Formula, Symmetry, Method, Hill shear modulus [GPa], Hill-averaged Young's modulus [GPa], Elastic stiffness constant C11 [GPa], Elastic stiffness constant C12 [GPa], Elastic stiffness constant C13 [GPa], Elastic stiffness constant C33 [GPa]
Zn3SeTe2, P3m1, PET-OMAD-S (machine-learned potential), 24.47, 63.61, 91.65, 36.21, 30.81, 97.15